First-principles data

At the DFT-r2SCAN level, an O atom (bonded to 2 In and 1 Ga; 3.18 Å from the defect) at an O vacancy (charge 0; the missing O was bonded to 2 In, 1 Ga and 1 Zn; nearest metals In at 1.4 Å, Ga at 1.7 Å, In at 2.5 Å, Zn at 2.6 Å and In at 3.5 Å) in amorphous In-Ga-Zn oxide (In:Ga:Zn = 10:1:1) (remark: such values missed their lab check; a learned potential made the glass) shows a quadrupole coupling C_Q of ¹⁷O of 5.13 MHz and a field-gradient asymmetry η of 0.41.
According to DFT-r2SCAN, an O atom (bonded to 1 Ga and 2 Zn; 2.86 Å from the defect) at an O vacancy (charge +2; the missing O was bonded to 1 Ga and 3 Zn; nearest metals Zn at 2.3 Å, Zn at 2.4 Å, Zn at 2.6 Å, Ga at 3.0 Å and Zn at 3.4 Å) in In-Ga-Zn oxide (amorphous, 2:1:3 metal atomic ratio) (remark: such values missed their lab check; a learned potential made the glass) has a quadrupole coupling C_Q of ¹⁷O of 3.52 MHz and a field-gradient asymmetry η of 0.78.